Computed values

elementary step Mo(NH$_3$)Cl* → Mo(NH$_3$)* + Cl* on β-Mo$_2$N(001) (Mo/N termination) by rev-vdW-DF2 (remark: this method puts whole depositions too far uphill) => reaction energy with each species adsorbed separately 0.21 eV
β-Si3N4(0001) with 6.0 Si-H and 6.0 NH per nm², reaction Si-H* + BuSH → Si-SBu* + H2 (BuSH = butanethiol), 1.50 nm² cell by r2SCAN+rVV10 (remark: not checked against measurements) => reaction energy from the separated reactants to the adsorbed products -0.75 eV, reaction energy from the separated reactants to the separated products -0.69 eV, gaseous product desorption energy 0.06 eV
reaction Al(N(CH3)2)2(Cp)* → Al(N(CH3)2)2* + (Cp)* on Al-terminated Al3Ta(110) by r2SCAN+rVV10//rev-vdW-DF2 (remark: this method puts whole depositions too far uphill) => reaction energy with each species adsorbed separately 0.18 eV
MoO(C$_6$H$_6$)* → MoO* + C$_6$H$_6$* on Mo(111) by rev-vdW-DF2 (remark: this method puts whole depositions too far uphill) => reaction energy with each species adsorbed separately 0.28 eV
reaction Co(tmeda)Cl* → CoCl* + tmeda* on Co/Si-terminated CoSi(100), tmeda: tetramethylethylenediamine by optB88-vdW//rev-vdW-DF2 (remark: this method puts whole depositions too far uphill) => reaction energy with each species adsorbed separately 0.06 eV
the reaction Co(CH3C(O)CHC(CH2)O)(acac)2* → Co(acac)2* + CH3C(O)CHC(CH2)O* on Si-terminated CoSi2(111), acac: acetylacetonate by r2SCAN+rVV10//rev-vdW-DF2 (remark: this method puts whole depositions too far uphill) => reaction energy with each species adsorbed separately -0.82 eV
dissociation of adsorbed SiHBr into SiBr* and H* on Si-terminated TaSi$_2$(10$\bar{1}$2) by rev-vdW-DF2 (remark: not checked against measurements; the surface itself rearranges) => reaction energy with each species adsorbed separately -0.20 eV
H* + BCl* → B* + HCl* on Rh(111) by RPBE//rev-vdW-DF2 (remark: not checked against measurements) => reaction energy with each species adsorbed separately 1.89 eV